Simulation summary

With PBE, we obtain for the (111) face of L12 Fe3Ge (slab thickness = 4.2 Å) a work function Φ of 4.60 eV. With r2SCAN, we obtain for SnGeSi2O8 (space group Immm, orthorhombic) (remark: doubtful: two programs disagree under PBEsol) a Hill-averaged Poisson ratio of 0.258 and a longitudinal acoustic velocity (polycrystalline average) of 9.168 km s⁻¹. Calculations on a (11-20)-oriented film of YScN2 (~8 Å thick, outermost Sc replaced by Bi) with PBEsol yield an electron affinity (EA) of 1.93 eV. With r2SCAN, we obtain for the (0001) face of CrSr3N3 (space group P6_3/m, hexagonal) (slab thickness = 10.5 Å) (remark: doubtful) a valence band maximum below the vacuum level of 2.43 eV.